First-principles data

Calculations on Cs2Na3LiAs2 [Pm, No. 6] with PBEsol yield an E_form of -0.40 eV atom⁻¹.

Calculations on ordered CaSe0.8Te0.2 [I4/m, No. 87] with r2SCAN yield a V/N of 27.4 Å³ per atom.

With PBEsol, we obtain for HfSeTe [P-3m1] a D(E) averaged from about 0.2 eV below to about 0.2 eV above EF of 0.243 states/eV per atom.

With PET-OMAD-S (machine-learned potential), we obtain for LuScIn [P4/nmm] an E_form of -0.32 eV atom⁻¹.

Calculations on MoNbAl2 [P4/mmm, No. 123] (on the lattice of TiNbAl2) with PBEsol yield a D(E) averaged from about 0.2 eV below to about 0.2 eV above EF of 0.725 states/eV per atom, a polarization-averaged intraband plasma energy of 6.543 eV, an ωp (basal plane) of 6.704 eV, a c-axis unscreened plasma energy of 6.209 eV, a direction-averaged ρλ of 7.783 10⁻¹⁶ Ω m² and a ρλ figure of merit for basal-plane transport of 7.105 10⁻¹⁶ Ω m².

With vdW-DF-cx, we obtain for Hf3SnSe8 [P-3m1, No. 164] a D(E) averaged from about 0.4 eV below to about 0.4 eV above EF of 0.210 states/eV per atom.

Calculations on HfSiSe [P4/nmm, No. 129] with r2SCAN+rVV10 yield an E_form of -1.13 eV atom⁻¹.

Calculations on VRu2Si [P4/mmm] with LDA yield an E_form of -0.53 eV atom⁻¹.